Calculations on interstitial S in BN (F-43m) (in the lowest form on its migration path) with DFT (r2SCAN) (remark: a rival form or path lies close; not checked against measurements) yield a lowest eigenvalue of the elastic dipole tensor in charge state +2, with the Fermi level at the VBM (positive for lattice expansion) of 39.5 eV, a middle principal elastic dipole moment at charge +2, Fermi level at VBM (sign convention: positive expands the crystal) of 42.9 eV and a highest principal component of the elastic dipole tensor, P_max (charge state +2, Fermi level at the valence band maximum, positive for expansion of the host) of 65.8 eV. With hybrid DFT (HSE06), we obtain for a substitutional cobalt impurity at the indium site (Co_In) in InAl3As4 (P-43m, cubic) (an ordered alloy) (remark: not converged with the cell's size; less sure for a partly filled d or f shell; this method missed its lab check) an ε(−1/0) − Ev of 0.10 eV and an Ec − ε(−1/0) of 2.05 eV. Calculations on the reaction AsH3(g) + Cl* → AsH2* + HCl(g) (exchange with a surface group; the two bonds swap partners) at a surface Ge atom on Ge(001) surface with a 2×1 surface unit cell and Cl termination (2.56 nm² cell) with rev-vdW-DF2//r2SCAN+rVV10 (remark: not checked against measurements; a higher saddle may lie on the way; the saddle covers only a later part of the step) yield an activation barrier from the adsorbed state of 0.62 eV, a transition-state energy relative to the separated reactants of 0.49 eV and an Ea,overall incl. desorption (largest energy increase from any state to a later one) of 0.62 eV. Calculations on the ligand transfer O* + CCl4 → O-CCl3* + Cl*, which hands Cl to a top Ga atom (originally bonded to 3 O) on clean (010)-oriented β-Ga2O3 slab (1.37 nm² cell) with HSE06-D3(BJ)//r2SCAN+rVV10 (remark: not checked against measurements; includes a rearrangement of the surface; its electronic state is in doubt; the path was followed in a higher electronic state; the surface is metastable, as it has a lower form) yield a reverse reaction barrier of 2.88 eV. Calculations on the pre-reactive complex for the silylation reaction RhCl3 + Si2Cl6 → Rh(SiCl3)Cl2 + SiCl4 in the gas phase (singlet) with ωB97X-D3(BJ) yield a Si-Cl bond distance (bond that forms during the reaction) of 3.17 angstrom and a silicon-chlorine bond order from Mayer analysis for the bond that the reaction forms of 0.10. With r2SCAN with half a core hole, we obtain for an O atom (neighbours Ga at 1.89 Å (which has 5 O), Zn at 2.02 Å (4 O), In at 2.04 Å (5 O)) in a-InGaZnO4 at a low density of 5.53 g/cm³ (defect-free, quenched sample 7, 1 eV broadening, energy scale calibrated to ZnO's measured peak) (remark: such values missed their lab check; a learned potential made the glass) a X-ray absorption onset E_onset at the O K edge (0.25 Mb criterion) of 531.64 eV, an absorption-weighted mean photon energy ⟨E⟩ at the O K edge from 528 to 548 eV of 538.76 eV, a X-ray absorption peak energy Ep (O K edge, 1st of 3 peaks) of 533.9 eV, an energy of the 2nd of 3 maxima in the oxygen K-edge X-ray absorption spectrum of 536.8 eV and an energy of the 3rd of 3 peaks in the O K-edge XAS spectrum of 540.8 eV. With DFT (r2SCAN), we obtain for a single layer of SnS-type GeSe (at -1% biaxial strain, in a form that is relaxed from a start with the two planes slid opposite ways, and the metals close together between the chalcogens, on the polar form's lattice) (remark: not checked against measurements; the gap closes away from the polar form, so it's sensitive to the k-mesh) a relative energy (polar phase set to zero) of -42.98 meV per 4-atom cell. With HISS, we obtain for the tungsten–hydrogen complex (W_Hf–H_i) in m-hafnium(IV) oxide (net spin 2 μB at charge +1 and 1 μB at charge 0, in a metastable form at charge +1) a configuration coordinate displacement ΔQ for the +1/0 transition of 4.51 amu^½ Å and a max. atomic displacement, +1/0 of 1.19 angstrom. Calculations on the carbon–vacancy complex (C_Si–V_Si) in 4H-carborundum (4H polytype, charge -2, Cs symmetry, local vibrational mode: the 2nd highest of 4 found about its light atoms, mostly of atoms other than the defect's C, in a phonon gap) with HSE06 at r2SCAN's lattice (remark: its lab check passed, but had no case like this; the ground state's spin is unsure; further local modes may be missing) yield a mode frequency (harmonic) of 707 cm-1. Calculations on Sb migration by the interstitial mechanism in monoclinic ZrO2 (P21/c) (path: the lowest for long-range travel within one plane, charge -1) with DFT (r2SCAN) (remark: a rival form or path lies close; not checked against measurements) yield a lowest principal value of the migration dipole tensor, P_saddle − ⟨P_ground⟩ with the ground state averaged over its orientations (positive when it dilates the lattice) of -4.1 eV, a ΔP2 (ΔP1 ≤ ΔP2 ≤ ΔP3), principal values of the saddle-point elastic dipole minus the orientation-averaged ground-state dipole, positive = expansive of 12.2 eV and a max. principal value of the migration dipole tensor, transition state minus orientational average of the ground state (> 0 for expansion) of 18.0 eV. With RPBE//rev-vdW-DF2, we obtain for the reaction Ni(CH2CHCH2)(Cp)* → Ni(Cp)* + CH2CHCH2* on Si-terminated NiSi2(111) precovered with 5.2 H per nm² (1.15 nm² cell) (remark: the layer rearranges into a higher form than its reference, and a lower one may exist; DFT didn't follow the whole path) a transition-state energy relative to the adsorbed reactant of 0.48 eV, a saddle-point energy with respect to the gaseous reactant of 0.31 eV and a transition-state energy relative to that on the clean surface, both referenced to the gas phase of 0.49 eV. Calculations on an O vacancy near an interface of the HfO2/SiO2/Si(110) stack (1.2 Å into the amorphous SiO2 from interface 1, the upper (110) face of Si against SiO2, at a site bonded to 2 Si) with hybrid DFT (HSE06) (remark: one site in one model; a charge may be bound only by the small cell) yield a net spin moment, q = -2 of 0.00 μB and a R_min(Si-Si) across the vacancy (charge -2) of 2.37 angstrom.